DFT results

Crystal & Case & Functional & Remark & Result \\
\hline
bare Mo(110) surface & reaction SiMe3(OMe) → C4H11OSi* + H* (by C-H scission; SiMe3(OMe) = methoxytrimethylsilane), simulation cell cross-section 1.12 nm² & optB88-vdW//r2SCAN+rVV10 & not checked against measurements & reaction energy (from the separated reactants to the adsorbed products) -1.79 eV \\
the reaction acac* → CH3C(O)CHC(CH2)O* + H* on Ru(10-11) & acac: acetylacetonate & RPBE//rev-vdW-DF2 & not checked against measurements & reaction energy (each species adsorbed separately) -0.52 eV \\